Simulation summary

compound  case  functional  remark  free surface segregation energy E_seg (bulk Mo substitutional reference, most stable site on either fracture surface, exothermic negative) [eV]
Nb at the symmetric Σ17 [001] tilt grain boundary with (530) boundary plane in bcc Mo  areal solute density 1/0.87 nm⁻²  r2SCAN  not checked against measurements  -0.20